Computed values

Crystal  Space group  Method  Cell volume per atom [Å³/atom]
Al5BO5  No. 143  DFT-r2SCAN  12
Hf4ScC6  No. 139  DFT-r2SCAN  12
GaSi2PO2N4  No. 1  DFT-r2SCAN  12
Y3As2Se  No. 71  DFT-r2SCAN  24
Al4ZnAg  No. 194  DFT-r2SCAN  16
MgCa4S5  No. 139  r2SCANh  22
Ni3Mg2O5  No. 11  r2SCAN+U  9
NbCu2Cs3Te4I2  No. 121  DFT-r2SCAN  48
Ca2FeTaO6  R3  r2SCAN+U+rVV10  12
VTiB2  No. 11  DFT-r2SCAN  10
PbBa6O8  No. 225  DFT-r2SCAN  21
WTi2Fe5O12  No. 1  r2SCAN+U  11
AuCl  No. 154  r2SCAN+D4  27
In8Zn3Ag6Eu2  No. 166  DFT-r2SCAN  21
NbBi2YBa4O12  No. 10  DFT-r2SCAN  16
In3Ta2O6  C2/m  r2SCAN+rVV10  16